Calculated properties

| compound | space group | functional | strongest infrared line [cm-1] | strongest infrared line's intensity [km/mol] | total infrared intensity [km/mol] | highest polar longitudinal frequency [cm-1] |
|---|---|---|---|---|---|---|
| O$_{5}$Sr$_{2}$Zn$_{3}$ | Immm, #71 | r2SCAN | 196 | 1667 | 5889 | 648 |